Simulation summary

r2SCAN+rVV10 predicts that a Si dangling bond (backed by three O) near the interface of SiO2 on Si(110) (4.3 Å into the amorphous SiO2 from interface 2, total charge 0, reaction: Si• + HCl → Si-Cl + H) (remark: one path at one site in one model; the path dips below its end; not checked against measurements) has an EFS relative to neutral DB + HCl(g) of -0.53 eV.

r²SCAN predicts that a Si dangling bond (backed by two Si and one Ge, a centre of the Pb family) near the interface of SiO2 on pseudomorphic Si0.5Ge0.5(001) with the in-plane lattice constant of Si (0.9 Å into the Si0.5Ge0.5 from interface 1, total charge 0, reaction: Si• + HCl → Si-Cl + H) (remark: one path at one site in one model; the released atom ends up bonded, not free; the products have a lower arrangement; not checked against measurements) has an EFS relative to neutral DB + HCl(g) of -0.03 eV.